Computed values

Sc₄InGaAl₂O₁₂ (R3)
functional: PBE
energy of formation: -2.90 eV per atom

BiVC₂ (P6₃mc), sheet, 1-layer
functional: PBE+D3(BJ)
energy of formation: 1.02 eV per atom

K₂AlF₅ (potassium pentafluoroaluminate) (P4/mmm)
functional: PBE+D3(BJ)
energy of formation: -3.27 eV per atom

TaNbO₃Se (P31m)
functional: vdW-DF-C09
remark: doubtful: it includes the strain energy of another functional's geometry
energy of formation: -2.06 eV per atom

PdNb₂S₆ (C2/m), sheet, 1-layer
functional: LDA
remark: doubtful: it includes the strain energy of another functional's geometry
energy of formation: -0.91 eV per atom

TaSi3C4 (P3m1)
functional: PBE
remark: doubtful: it includes the strain energy of another functional's geometry
energy of formation: -0.07 eV per atom

PtNiCu₂ (Cm)
functional: PET-OMat-S (machine-learned potential)
energy of formation: -0.06 eV per atom

In₄TeSSe₂ (Cm)
functional: PBE+D3(BJ)
energy of formation: -0.44 eV per atom

Hf2Zr3S10 (C2/m)
functional: PET-OMAD-S+D3(BJ) (machine-learned potential)
energy of formation: -1.71 eV per atom

CrWCN (Pmm2)
functional: MACE-MPA-0 (machine-learned potential)
energy of formation: -0.16 eV per atom

SrAgCuSi (R3m)
functional: LDA
energy of formation: -0.25 eV per atom

CdZn₃Se₂Te₂ (Cmm2)
functional: PET-OMAD-S (machine-learned potential)
energy of formation: -0.49 eV per atom

BiSbTe3 (C2/m), sheet, 1 layer
functional: PBE+D3(BJ)
energy of formation: -0.08 eV per atom

WMoTe₄ (Pmn2₁)
functional: rev-vdW-DF2
remark: doubtful: it includes the strain energy of another functional's geometry
energy of formation: -0.11 eV per atom

rocksalt silver(I) chloride
functional: PBE
remark: doubtful: it includes the strain energy of another functional's geometry
energy of formation: -0.45 eV per atom
measured: formation enthalpy -127 kJ/mol (cubic, 298 K)

L10 NiPt (P4/mmm)
functional: rev-vdW-DF2
remark: doubtful: it includes the strain energy of another functional's geometry
energy of formation: -0.08 eV per atom
measured: Pt0.5Ni0.5 (alloy, Fm-3m): formation enthalpy -9.264 kJ/mol (298 K, solid solution, from solid Pt and Ni)

Sc₂InGaAl₂N₆ (C2)
functional: PET-OMAD-S (machine-learned potential)
energy of formation: -1.06 eV per atom

Ta₃MoWC₅ (Imm2)
functional: PBEsol
energy of formation: -0.35 eV per atom

BN (boron nitride) (Fmm2), sheet, 1-layer
functional: TPSS
remark: doubtful: it includes the strain energy of another functional's geometry
energy of formation: -1.27 eV per atom

WMoReS₆ (Cm)
functional: rev-vdW-DF2
energy of formation: -0.80 eV per atom

Ti6BGa2 (P-62m)
functional: PET-OMAD-S (machine-learned potential)
energy of formation: -0.47 eV per atom

In₂GaP₃ (I4̄m2)
functional: PBE+D3(BJ)
remark: doubtful: it includes the strain energy of another functional's geometry
energy of formation: -0.25 eV per atom

HfZrN2 (Pmmn)
functional: PBEsol
energy of formation: -1.93 eV per atom

Zn₅S₂Se₂Te (Imm2)
functional: PBEsol
energy of formation: -0.65 eV per atom